According to r²SCAN+D3(BJ), substitutional Ta on the Cu site (Ta_{Cu}) in hexagonal CCuNS [P63mc, hexagonal] (1 in 8) (remark: doubtful: differences from other cells or methods may come from unequal k-meshes, smearings or other settings) has a maximum site-projected spin moment of 0.506 Bohr magnetons.

According to vdW-DF-cx, a (001) film of SiWZr (about 8 Å thick (on the ordered crystal's own axes), with Hf for the outermost Zr) has an E_vac − EF of 4.1 eV.

At the PBEsol level, a trigonal As2Au2BaCa(11-20) slab [P-3m1, trigonal] (8.9 Å film) shows a mean nearest-neighbor separation of 2.729 angstrom, an extent of the slab's atomic coordinates along the surface normal of 6.860 angstrom and a closest atom–atom distance of 2.523 angstrom.

At the PBEsol level, an orthorhombic IrRh3(1 1 0) slab [Pmmm, orthorhombic] (8.8 Å film) shows a specific surface energy of 2.5 J/m2.

According to HSE06, substitutional Cl on the Te site (Cl_{Te}) (site 3 of 3) in monoclinic Hg5SSeTe3 [Cm, monoclinic] (1 in 9) has a computed gap between the highest occupied and lowest unoccupied levels of 0.000 eV.

According to r²SCAN+D3(BJ), a sheet of monoclinic Se8SnTaZr2 [Pm, monoclinic] (1 layer) has an E_form of -1.0 eV atom⁻¹.

At the HSE06 level, a neutral vacant In site (Va_{In}) in tetragonal BiIn2P [I-42d, tetragonal] (32-atom cell, from the pure elements) (remark: doubtful: it includes the strain energy of another functional's geometry) shows a formation energy E_f of 3.0 eV.

At the mBEEF level, a tetragonal AtPZn2(1 1 0) slab [I-42d, tetragonal] (8.5 Å film) (remark: doubtful: it includes the strain energy of another functional's geometry) shows a specific surface energy of 0.3 J/m2.

At the PBEsol level, Zr5TaC2N4 [P-6m2] shows a N(E) within ~0.4 eV of EF of 0.252 states/eV per atom.

At the GAM level, tetragonal TiV5W2 [I4/mmm, tetragonal] shows a N(E) within ~0.4 eV of EF of 1.420 states/eV per atom.

At the HSE06 level, substitutional Zr on the Sc site (Zr_{Sc}) in cubic Ni4PdSc [F-43m, cubic] (1 in 4) shows a substitution energy E_sub of -0.4 eV.

According to r²SCAN, Pb3Hg3SeTe5 [Cm] has a mean atomic volume of 36 Å³ per atom.

According to PBEsol, tetragonal Co2FePt [P4/mmm, tetragonal] has an E_form of -0.1 eV atom⁻¹.

At the MACE-MPA-0 (machine-learned potential) level, orthorhombic CdGa9La3Zn2 [F222, orthorhombic] shows a transverse wave speed cT in a polycrystalline solid of 2.257 km s⁻¹ and a Debye temperature from elastic constants of 272.4 K.

According to PBEsol, a neutral Pt vacancy (4-fold site) in La2Pt3NiSi4 [P-4m2] (30-atom cell, from the pure elements) has a formation energy E_f of 2.7 eV.

At the r²SCAN+SOC level, the (100) surface of PtPd3Ag2 [P21/m] (7.9 Å film) shows an E_vac − EF of 5.1 eV.

At the PBEsol level, monoclinic Cd4GeO8Sn [C2/m, monoclinic] shows a computed largest Eg near the Fermi energy of 0.227 eV and a computed gap between the highest occupied and lowest unoccupied levels of 0.227 eV.

According to r²SCAN, a tetragonal Al5HfRh2(1 0 0) slab [I4/mmm, tetragonal] (8.1 Å film) has a N(E) within ~0.2 eV of EF of 0.547 states/eV per atom.

According to MACE-MPA-0+D3(BJ) (machine-learned potential), orthorhombic AsBa4Br5 [Immm, orthorhombic] has a mean atomic volume of 39 Å³ per atom.

At the r²SCAN level, substitutional Ti on the Ni site (Ti_{Ni}) in A15 NiV3 (1 in 8) shows a N(E) within ~0.4 eV of EF of 1.169 states/eV per atom.

At the DSH level, triclinic I2Se2Zr [P-1, triclinic] shows a computed bandgap of 2.3 eV.

According to PET-OMat-S (machine-learned potential), tetragonal AuFePd2 [P4/mmm, tetragonal] has a bulk modulus of 141 GPa.

According to rVV10, a neutral native Bi interstitial (Bi_{i}) in rhombohedral BiGaGe2Te5 [R3m, rhombohedral] (36-atom cell) has a N(E) within ~0.4 eV of EF of 0.372 states/eV per atom.

At the PBEsol level, substitutional Au (Au_{Sb}) in A7 Sb (1 in 32) shows a substitution energy E_sub of 0.4 eV.

According to MS-B86bl, K substituting for Ba in BaMgAu2Al2 [P-3m1] (1 in 9) has a N(E) within ~0.4 eV of EF of 0.399 states/eV per atom.

According to CHGNet 0.3.0 (machine-learned potential), a monoclinic Cr2FeS4(0 0 1) slab [C2/m, monoclinic] (10.2 Å film) has a specific surface energy of 1.3 J/m2.

According to PET-OMat-S (machine-learned potential), rhombohedral BiRhS2 [R-3m, rhombohedral] has a bulk modulus of 80 GPa.

According to SevenNet-0 (machine-learned potential), a monoclinic NaPSe3(0 1 0) slab [C2/m, monoclinic] (7.7 Å film) has a specific surface energy of 0.1 J/m2.

According to OFR2, neutral antisite Ge on the Sn sublattice (Ge_{Sn}) in monoclinic ordered Sn0.125Ge0.875 [C2/m, monoclinic] (32-atom cell) has a N(E) within ~0.4 eV of EF of 0.045 states/eV per atom.

At the r²SCAN level, tetragonal Fe2NiPt3 [P4/mmm, tetragonal] shows a N(E) within ~0.2 eV of EF of 0.871 states/eV per atom, a spin polarization near the Fermi level of -64.97 % and a maximum site-projected spin moment of 3.284 Bohr magnetons.

At the PBEsol level, neutral O at an interstitial site (O_{i}) in monoclinic K2Se4SrTh [P2/m, monoclinic] (32-atom cell, from the pure elements) shows a formation energy E_f of -1.4 eV.

According to LDA, a tetragonal MoNi2Pt(1 0 0) slab [I4/mmm, tetragonal] (5.6 Å film) has an E_vac − EF of 4.7 eV.